{"formula": "triclinic C24H18N6", "sg": "P-1, No. 2", "xc": "HSE06+D3", "longest distance from H to its first shell of neighbours [Å]": 1.092}
{"formula": "monoclinic ordered In0.8Al0.2N", "sg": "Cm, No. 8", "case": "(001) in-plane biaxial strain of -0.5%", "xc": "PET-OMat-S+D3(BJ) (machine-learned potential)", "volume [Å³ per atom]": 14}
{"formula": "rhombohedral Ag3TeO3F3", "sg": "R3, No. 146", "xc": "r²SCAN", "mean electron mass [electron masses]": 0.27}
{"formula": "monoclinic Pd2Ca2TeSeO12", "sg": "C2, No. 5", "xc": "r²SCAN+rVV10", "mean electron mass [electron masses]": 2.73}